Calculated properties

| crystal | symmetry | case | functional | result |
|---|---|---|---|---|
| NaTa2CN2 | P-3m1 | (01-12) surface | r²SCAN | vacuum work function 3.1 eV |
| tungsten aluminium boride MAB phase | - | - | r²SCAN | calculated bandgap 0.0 eV |
| rhombohedral Au₃AsS₃ | R3c, no. 161 | temperature: 600, bands: hse06, carriers: electrons, doping: 19 | strained cells' stresses (r2SCAN+rVV10) | longitudinal modulus used as AMSET input 58 GPa |
| AuGa5Te8 | P-42m | - | r2SCAN+rVV10 | enthalpy of formation -0.3 eV atom⁻¹ |